α-cristobalite SiO2(101) with 2.4 OSiMe3 and 2.4 OH per nm², band of the antisymmetric C-H stretch of CH3 bonded to Si (5 modes per cell) at the reacting site after the step O-H* + HfCl4 → O-HfCl3* + HCl, 1.6 nm² cell / r2SCAN+rVV10 (remark: such values missed their lab check in r2SCAN+rVV10; one of several forms of this termination; the product may have lower forms) / minimum harmonic wavenumber among the band's modes: 3095 cm-1 / highest harmonic frequency in the band: 3132 cm-1